Relaxed structures from a DFT study of interstitial As in Ge4SeS3 (P-1)

They can include metastable forms and reference structures, such as a clean host or a free molecule. Learned potentials proposed many of the starting structures, and made any amorphous part.

A periodic cell (AsGe32S24Se8, charge +3), relaxed in DD-RSH-CAM:
65
Lattice="2.3529 -11.3034 -0.0003 -11.5463 -0.0593 -0.0006 -3.515 2.8268 -10.6645" pbc="T T T"
Ge -12.694 -7.295 -9.831
Ge -7.041 -7.332 -9.523
Ge -4.654 -4.507 -9.495
Ge -5.716 0.929 -9.493
Ge -10.296 -4.618 -9.383
Ge -8.043 -1.808 -9.427
Ge -2.229 -1.822 -9.439
Ge -11.373 0.995 -9.365
S -3.458 -7.876 -9.199
S -12.713 -4.957 -9.158
S -13.757 0.528 -9.181
S -7.015 -4.936 -9.087
S -10.413 -2.216 -9.086
S -4.663 -2.14 -9.14
S -8.075 0.619 -9.113
S -9.316 -7.892 -8.976
Se -0.6 -7.857 -7.177
Ge -4.146 -7.111 -7.158
S -5.082 0.6 -7.16
S -4.045 -4.874 -7.092
Se -6.415 -7.78 -6.959
S -9.816 -5.02 -6.996
S -10.87 0.591 -7.008
Se -7.563 -2.104 -6.916
Se -1.764 -2.135 -6.92
Ge -2.68 0.868 -6.877
Ge -1.587 -4.651 -6.775
Ge -7.443 -4.631 -6.678
Ge -10.761 -1.816 -6.711
Ge -5.038 -1.781 -6.732
Ge -8.495 0.91 -6.742
Ge -9.617 -7.374 -6.612
As -2.538 -8.216 -5.664
Ge -7.683 -6.8 -3.951
Ge -11.118 -3.851 -3.974
Ge -8.85 -1.122 -3.977
Ge -9.856 -9.602 -3.901
Ge -5.339 -3.851 -3.94
Ge -3.045 -1.114 -3.95
Se -12.062 -0.814 -3.752
Ge -4.016 -9.573 -3.687
Se -10.93 -6.462 -3.725
Se -5.207 -6.384 -3.743
S -8.739 -3.533 -3.676
S -2.941 -3.524 -3.685
Se -6.296 -0.747 -3.743
S -7.501 -9.199 -3.638
Ge -1.683 -7.066 -3.593
S -1.615 -9.348 -3.221
S -8.074 -6.344 -1.596
S -2.394 -6.264 -1.586
S -5.803 -3.554 -1.585
S -0.019 -3.516 -1.601
S -9.194 -0.721 -1.598
S -3.397 -0.822 -1.527
S -4.625 -9.152 -1.43
S 1.234 -9.186 -1.444
Ge -2.421 -3.788 -1.352
Ge -7.018 -9.629 -1.305
Ge -8.205 -3.914 -1.318
Ge -11.558 -1.172 -1.274
Ge -4.805 -6.697 -1.245
Ge -5.802 -1.165 -1.224
Ge -10.393 -6.8 -1.145
Ge -1.12 -9.77 -0.908

A periodic cell (AsGe32S24Se8, charge +2, net moment 1 μB), relaxed in DD-RSH-CAM:
65
Lattice="2.3529 -11.3034 -0.0003 -11.5463 -0.0593 -0.0006 -3.515 2.8268 -10.6645" pbc="T T T"
Ge -12.729 -7.322 -9.838
Ge -7.058 -7.332 -9.553
Ge -4.692 -4.482 -9.591
Ge -5.681 0.913 -9.47
Ge -10.312 -4.647 -9.362
Ge -13.743 -1.917 -9.441
Ge -8.027 -1.828 -9.403
Ge -11.361 0.987 -9.354
S -3.488 -7.87 -9.271
S -13.733 0.49 -9.168
S -12.728 -4.993 -9.125
S -7.041 -4.943 -9.078
S -10.4 -2.234 -9.067
S -4.632 -2.133 -9.147
S -8.041 0.602 -9.097
S -9.331 -7.904 -8.969
Se -0.602 -7.929 -7.236
Ge -4.145 -7.097 -7.235
S -4.098 -4.858 -7.131
S -5.044 0.51 -7.135
Se -6.403 -7.79 -6.982
S -9.823 -5.034 -6.976
S -10.842 0.578 -7.002
Se -1.748 -2.161 -6.908
Se -7.532 -2.13 -6.901
Ge -2.661 0.805 -6.859
Ge -1.662 -4.691 -6.751
Ge -4.985 -1.857 -6.754
Ge -7.436 -4.656 -6.667
Ge -10.743 -1.833 -6.691
Ge -8.464 0.92 -6.731
Ge -9.634 -7.387 -6.599
As -2.548 -8.16 -5.783
Ge -11.064 -3.906 -3.963
Ge -8.82 -1.125 -3.961
Ge -9.891 -9.59 -3.904
Ge -7.673 -6.783 -3.927
Ge -5.302 -3.872 -3.931
Ge -3.043 -1.133 -3.949
Se -12.067 -0.81 -3.751
Ge -4.045 -9.531 -3.731
Ge -1.847 -6.764 -3.65
Se -10.909 -6.476 -3.737
Se -5.155 -6.402 -3.707
Se -6.286 -0.735 -3.728
S -7.53 -9.186 -3.638
S -8.695 -3.53 -3.647
S -2.92 -3.541 -3.633
S -1.694 -9.157 -3.279
S -8.054 -6.351 -1.571
S -5.773 -3.553 -1.571
S 0.003 -3.534 -1.592
S -3.417 -0.756 -1.561
S -9.202 -0.711 -1.594
S 1.19 -9.17 -1.483
S -4.644 -9.156 -1.433
S -2.387 -6.242 -1.351
Ge -7.03 -9.611 -1.303
Ge -8.169 -3.922 -1.294
Ge -2.407 -3.81 -1.27
Ge -11.561 -1.189 -1.281
Ge -10.406 -6.788 -1.215
Ge -4.781 -6.694 -1.179
Ge -5.799 -1.152 -1.236
Ge -1.19 -9.691 -1.021

A periodic cell (AsGe32S24Se8, charge +1), relaxed in DD-RSH-CAM:
65
Lattice="2.3529 -11.3034 -0.0003 -11.5463 -0.0593 -0.0006 -3.515 2.8268 -10.6645" pbc="T T T"
Ge -12.561 -7.437 -9.457
Ge -6.892 -7.343 -9.45
Ge -2.25 -1.778 -9.481
Ge -11.439 1.016 -9.463
Ge -10.315 -4.614 -9.369
Ge -4.606 -4.572 -9.367
Ge -8.076 -1.759 -9.436
Ge -5.722 0.998 -9.444
S -13.847 0.605 -9.328
S -9.217 -7.855 -9.134
S -3.43 -7.856 -9.123
S -12.697 -5.024 -9.094
S -10.436 -2.205 -9.088
S -4.636 -2.187 -9.101
S -8.119 0.655 -9.095
S -6.972 -4.957 -9.047
S -10.968 0.631 -7.08
S -5.156 0.675 -7.105
Se -6.394 -7.77 -6.983
Se -0.585 -7.765 -6.983
S -9.794 -5.033 -7.018
S -4.023 -4.985 -7.049
Se -1.795 -2.083 -6.959
Ge -2.773 1.007 -6.97
Se -7.553 -2.109 -6.944
Ge -9.61 -7.436 -6.741
Ge -3.889 -7.361 -6.706
Ge -7.438 -4.635 -6.667
Ge -1.637 -4.616 -6.735
Ge -10.828 -1.756 -6.714
Ge -5.037 -1.717 -6.722
Ge -8.604 0.989 -6.743
S -0.794 -9.952 -4.321
Ge -7.655 -6.889 -3.992
Ge -11.089 -3.891 -3.982
Ge -5.172 -3.878 -4.029
Ge -8.899 -1.151 -3.957
Ge -9.91 -9.538 -3.883
Ge -3.14 -1.118 -3.878
Se -5.166 -6.405 -3.755
Ge -2.048 -6.445 -3.795
Se -12.153 -0.765 -3.769
Ge -4.504 -9.491 -3.733
S -7.28 -9.257 -3.663
Se -11.061 -6.421 -3.724
S -2.796 -3.735 -3.687
S -8.707 -3.547 -3.685
Se -6.412 -0.646 -3.7
As -2.132 -8.862 -3.009
S -5.754 -3.524 -1.657
S -8.077 -6.384 -1.63
S -0.008 -3.521 -1.611
S -9.272 -0.706 -1.598
S 1.261 -9.174 -1.517
S -3.451 -0.766 -1.478
S -4.756 -9.093 -1.406
S -2.398 -6.235 -1.434
Ge -8.15 -3.953 -1.358
Ge -7.128 -9.577 -1.267
Ge -2.425 -3.822 -1.313
Ge -10.438 -6.79 -1.237
Ge -4.799 -6.64 -1.195
Ge -11.609 -1.18 -1.238
Ge -5.851 -1.134 -1.212
Ge -0.954 -9.775 -0.727

A periodic cell (AsGe32S24Se8, net moment 1 μB), relaxed in DD-RSH-CAM:
65
Lattice="2.3529 -11.3034 -0.0003 -11.5463 -0.0593 -0.0006 -3.515 2.8268 -10.6645" pbc="T T T"
Ge -2.254 -1.782 -9.49
Ge -11.44 1.021 -9.465
Ge -12.586 -7.454 -9.437
Ge -6.873 -7.383 -9.43
Ge -10.322 -4.62 -9.368
Ge -8.07 -1.755 -9.436
S -13.846 0.596 -9.365
Ge -5.707 1.029 -9.423
Ge -4.548 -4.597 -9.34
S -9.227 -7.862 -9.115
S -12.704 -5.033 -9.083
S -10.432 -2.206 -9.083
S -4.629 -2.193 -9.096
S -8.109 0.659 -9.092
S -3.414 -7.861 -9.03
S -6.93 -4.986 -9.046
S -10.965 0.631 -7.074
S -5.14 0.649 -7.104
Se -0.561 -7.774 -6.976
S -9.778 -5.038 -7.02
S -4 -5.012 -7
Se -1.793 -2.09 -6.962
Ge -2.745 0.988 -6.987
Se -6.364 -7.783 -6.945
Se -7.544 -2.118 -6.945
Ge -9.599 -7.446 -6.732
Ge -7.422 -4.644 -6.679
Ge -1.624 -4.625 -6.717
Ge -10.828 -1.754 -6.706
Ge -5.018 -1.737 -6.725
Ge -8.595 0.982 -6.734
Ge -3.853 -7.402 -6.649
S -0.828 -9.939 -4.408
Ge -7.675 -6.878 -3.961
Ge -11.1 -3.889 -3.978
Ge -5.181 -3.869 -4.002
Ge -8.883 -1.132 -3.957
Ge -9.94 -9.538 -3.935
Ge -3.133 -1.084 -3.92
Ge -4.465 -9.487 -3.789
Ge -2.057 -6.456 -3.822
Se -12.136 -0.771 -3.783
Se -11.05 -6.416 -3.728
Se -5.181 -6.397 -3.718
S -2.812 -3.701 -3.67
S -8.716 -3.534 -3.675
Se -6.387 -0.673 -3.714
S -7.365 -9.235 -3.614
As -2.121 -8.87 -3.029
S 1.182 -9.162 -1.569
S -8.099 -6.37 -1.606
S -5.758 -3.523 -1.634
S -0.017 -3.515 -1.613
S -9.261 -0.697 -1.598
S -2.398 -6.228 -1.45
S -3.47 -0.706 -1.528
S -4.752 -9.107 -1.436
Ge -7.123 -9.568 -1.256
Ge -10.469 -6.794 -1.25
Ge -8.161 -3.94 -1.349
Ge -2.442 -3.814 -1.314
Ge -11.608 -1.167 -1.253
Ge -4.787 -6.665 -1.181
Ge -5.849 -1.12 -1.234
Ge -1.063 -9.698 -0.809

A periodic cell (AsGe32S24Se8, charge -1), relaxed in DD-RSH-CAM:
65
Lattice="2.3529 -11.3034 -0.0003 -11.5463 -0.0593 -0.0006 -3.515 2.8268 -10.6645" pbc="T T T"
Ge -10.388 -4.544 -9.831
Ge -6.749 -7.515 -9.526
Ge -4.408 -4.639 -9.467
Ge -12.565 -7.457 -9.424
Ge -8.036 -1.793 -9.44
Ge -2.269 -1.746 -9.421
Ge -11.425 0.927 -9.385
Ge -5.704 1.023 -9.35
S -9.128 -7.962 -9.239
S -6.771 -5.087 -9.24
S -3.399 -7.85 -9.113
S -12.639 -5.046 -9.068
S -10.397 -2.229 -9.113
S -4.631 -2.208 -9.103
S -13.855 0.612 -9.086
S -8.117 0.62 -9.077
As -9.393 -5.327 -7.645
S -4.094 -4.986 -7.149
Se -6.329 -7.813 -7.006
Se -0.488 -7.798 -6.956
Se -7.509 -2.21 -6.97
S -5.149 0.616 -7.027
S -11.071 0.814 -7.047
Ge -9.467 -7.733 -6.852
Ge -7.075 -4.727 -6.863
Se -1.767 -2.115 -6.898
Ge -3.829 -7.325 -6.771
Ge -1.557 -4.662 -6.684
Ge -10.748 -1.83 -6.725
Ge -5.005 -1.793 -6.741
Ge -8.709 0.958 -6.715
Ge -2.764 0.978 -6.723
S -10.635 -4.244 -6.225
Ge -7.675 -6.78 -4.092
Ge -9.898 -9.574 -4.003
Ge -4.118 -9.547 -4.002
Ge -1.92 -6.752 -3.96
Ge -5.274 -3.874 -3.969
Ge -8.858 -1.164 -3.953
Ge -3.035 -1.158 -4
Se -5.164 -6.41 -3.798
S -7.526 -9.179 -3.742
S -1.758 -9.167 -3.672
Se -10.958 -6.427 -3.72
Ge -11.114 -3.882 -3.705
Se -12.077 -0.805 -3.727
Se -6.333 -0.771 -3.741
S -8.712 -3.546 -3.564
S -2.896 -3.54 -3.621
S -8.09 -6.359 -1.711
S -4.629 -9.189 -1.648
S 1.19 -9.171 -1.63
S -2.273 -6.345 -1.585
S -5.756 -3.564 -1.597
S -9.252 -0.7 -1.592
S -3.438 -0.697 -1.618
Ge -7.024 -9.58 -1.376
Ge -1.193 -9.583 -1.33
Ge -10.451 -6.81 -1.265
Ge -4.663 -6.782 -1.285
Ge -8.152 -3.961 -1.259
S -0.018 -3.491 -1.306
Ge -5.799 -1.151 -1.252
Ge -2.416 -3.933 -1.22
Ge -11.616 -1.121 -1.188

A periodic cell (AsGe32S24Se8, charge -3), relaxed in DD-RSH-CAM:
65
Lattice="2.3529 -11.3034 -0.0003 -11.5463 -0.0593 -0.0006 -3.515 2.8268 -10.6645" pbc="T T T"
Ge -5.667 1.094 -9.866
Ge -13.647 -1.9 -9.487
Ge -12.564 -7.474 -9.398
Ge -7.956 -1.762 -9.403
Ge -6.811 -7.416 -9.33
Ge -10.364 -4.564 -9.256
Ge -4.526 -4.642 -9.305
S -4.512 -2.221 -9.275
S -13.674 0.535 -9.275
Ge -11.309 1.012 -9.315
S -3.359 -7.89 -9.137
S -9.178 -7.828 -9.052
S -6.959 -4.983 -9.08
S -7.947 0.657 -9.091
S -10.337 -2.126 -9.011
S -12.777 -5.093 -8.943
S -4.796 0.465 -7.763
S -9.774 -5 -6.966
Se -1.7 -2.174 -6.967
S -11.235 0.778 -6.972
Se -0.461 -7.911 -6.935
Se -6.232 -7.742 -6.852
S -4.329 -4.53 -6.941
Se -7.378 -2.133 -6.947
Ge -4.777 -1.982 -6.887
Ge -2.431 0.83 -6.91
Ge -3.625 -7.454 -6.796
Ge -9.527 -7.426 -6.699
Ge -7.364 -4.659 -6.695
Ge -8.202 1.022 -6.713
Ge -1.974 -4.765 -6.59
Ge -10.777 -1.558 -6.622
As -5.787 1.506 -5.95
Ge -10.934 -3.872 -3.99
Ge -3.145 -0.996 -3.999
Ge -8.793 -0.629 -3.951
Ge -1.894 -7.023 -3.891
Ge -7.798 -6.61 -3.859
Ge -5.383 -3.814 -3.921
Ge -4.931 -9.803 -3.776
Ge -10.119 -9.436 -3.847
Se -12.123 -0.689 -3.788
Se -10.949 -6.421 -3.673
Se -5.222 -6.366 -3.712
S -2.983 -3.439 -3.722
Se -6.199 -0.849 -3.709
S -8.627 -3.623 -3.639
S -7.728 -8.992 -3.523
S -1.528 -9.285 -3.445
S -0.01 -3.462 -1.667
S -2.337 -6.335 -1.593
S -3.443 -0.706 -1.574
S -9.231 -0.564 -1.572
S -4.762 -9.138 -1.495
S -8.075 -6.32 -1.469
S -5.766 -3.566 -1.547
S 1.22 -9.151 -1.446
Ge -2.415 -3.886 -1.409
Ge -4.728 -6.712 -1.252
Ge -8.202 -3.872 -1.343
Ge -11.599 -1.102 -1.331
Ge -5.84 -1.118 -1.255
Ge -1.195 -9.57 -1.185
Ge -7.158 -9.473 -1.176
Ge -10.435 -6.79 -1.178
